Calculated properties

r2SCAN+rVV10 gives C19H15NO2S [P-1] an electron effective mass along an axis tilted 11 degrees from [11−1] of 7.0 m_0, an electron effective mass along an axis tilted 10 degrees from [011] of 12 m_0 and an effective mass mn* for electrons 25° away from the a axis of 18 m_0.
r2SCAN gives CaPbIn2O6 [R3] a conduction-band effective mass parallel to the ab plane of 0.25 m_0 and an electron effective mass along c of 0.28 m_0.